| Crystal | System | Functional | Remark | ¹⁷O quadrupole coupling constant (C_Q) [MHz] |
|---|---|---|---|---|
| InGaZnO4 with an amorphous structure | O atom (bonded to 2 In and 1 Ga at 1.86 to 2.19 Å), defect-free quenched configuration #7 | LAK on r2SCAN geometries | such values missed their lab check; a learned potential made the glass | 4.40 |